Calculated properties

Calculations on monoclinic VLiTe<sub>2</sub> (C2/m) with r2SCAN yield a V-site μ<sub>spin</sub> magnitude (incl. SOC) of 2.15 μ_B and a total spin magnetic moment with spin-orbit coupling of 2.10 μB per formula unit.
Calculations on orthorhombic PuU<sub>2</sub>N<sub>3</sub> (Immm) with r2SCAN yield a U-site μ<sub>spin</sub> magnitude (incl. SOC) of 1.19 μ_B and a Pu-site μ<sub>spin</sub> magnitude (incl. SOC) of 4.01 μ_B.
With r2SCAN, we obtain for monoclinic TaCr<sub>3</sub>Na<sub>3</sub>S<sub>8</sub> (C2/m) a Ta-site μ<sub>spin</sub> magnitude (incl. SOC) of 0.34 μ_B and a total spin magnetic moment with spin-orbit coupling of 0.98 μB per formula unit.
With r2SCAN+U, we obtain for monoclinic UCs<sub>2</sub>I<sub>4</sub>Cl<sub>2</sub> (C2/m) a U-site μ<sub>spin</sub> magnitude (incl. SOC) of 1.79 μ_B and a total spin magnetic moment with spin-orbit coupling of 1.91 μB per formula unit.
Calculations on monoclinic NpCaTl<sub>2</sub>S<sub>4</sub> (P2/m) with r2SCAN+rVV10 yield a Np-site μ<sub>spin</sub> magnitude (incl. SOC) of 2.78 μ_B.
Calculations on orthorhombic Fe<sub>5</sub>MoHf<sub>6</sub> (Cmmm) with r2SCAN yield a Hf-site μ<sub>spin</sub> magnitude (incl. SOC) of 0.15 μ_B, a Mo-site μ<sub>spin</sub> magnitude (incl. SOC) of 0.19 μ_B and a total spin magnetic moment with spin-orbit coupling of 1.87 μB per formula unit.
With r2SCAN, we obtain for Ca2LaIrO6 (P21/c) an Ir-site μ<sub>spin</sub> magnitude (incl. SOC) of 0.77 μ_B, an O-site μ<sub>spin</sub> magnitude (incl. SOC) of 0.09 μ_B and a total spin magnetic moment with spin-orbit coupling of 1.79 μB per formula unit.
Calculations on tetragonal ScGdSb (P4/nmm) with r2SCAN+rVV10 yield a Gd-site μ<sub>spin</sub> magnitude (incl. SOC) of 7.30 μ_B, a Sc-site μ<sub>spin</sub> magnitude (incl. SOC) of 0.33 μ_B and a total spin magnetic moment with spin-orbit coupling of 0.46 μB per formula unit.
With r2SCAN, we obtain for monoclinic Ir<sub>4</sub>Ni<sub>2</sub>Fe<sub>3</sub> (C2/m) a Fe-site μ<sub>spin</sub> magnitude (incl. SOC) of 3.02 μ_B and a Ni-site μ<sub>spin</sub> magnitude (incl. SOC) of 0.79 μ_B.
With r2SCAN+U, we obtain for orthorhombic IrNiLiO<sub>4</sub> (Imma) a Ni-site μ<sub>spin</sub> magnitude (incl. SOC) of 1.55 μ_B, an Ir-site μ<sub>spin</sub> magnitude (incl. SOC) of 0.73 μ_B and a total spin magnetic moment with spin-orbit coupling of 0.09 μB per formula unit.
Calculations on monoclinic PuIn<sub>2</sub>NiO<sub>8</sub> (C2/m) with r2SCAN+U yield a Ni-site μ<sub>spin</sub> magnitude (incl. SOC) of 1.06 μ_B and a Pu-site μ<sub>spin</sub> magnitude (incl. SOC) of 1.00 μ_B.
Calculations on monoclinic HfPu<sub>2</sub>Tl<sub>3</sub>Se<sub>6</sub> (C2/m) with r2SCAN+rVV10 yield a Pu-site μ<sub>spin</sub> magnitude (incl. SOC) of 4.84 μ_B and a total spin magnetic moment with spin-orbit coupling of 10.65 μB per formula unit.
With r2SCAN+rVV10, we obtain for monoclinic VPt<sub>2</sub>Se<sub>6</sub> (P2<sub>1</sub>/m) a V-site μ<sub>spin</sub> magnitude (incl. SOC) of 1.34 μ_B and a total spin magnetic moment with spin-orbit coupling of 1.11 μB per formula unit.
Calculations on rhombohedral YbFr<sub>3</sub>F<sub>6</sub> (R-3m) with r2SCAN yield an Yb-site μ<sub>spin</sub> magnitude (incl. SOC) of 0.88 μ_B and a total spin magnetic moment with spin-orbit coupling of 0.92 μB per formula unit.
With r2SCAN+rVV10, we obtain for orthorhombic AuGdCsTe<sub>3</sub> (Cmcm) a Gd-site μ<sub>spin</sub> magnitude (incl. SOC) of 7.00 μ_B.
Calculations on Sc4Co3Au (P4/mmm) with r2SCAN yield a Sc-site μ<sub>spin</sub> magnitude (incl. SOC) of 0.25 μ_B and a total spin magnetic moment with spin-orbit coupling of 2.09 μB per formula unit.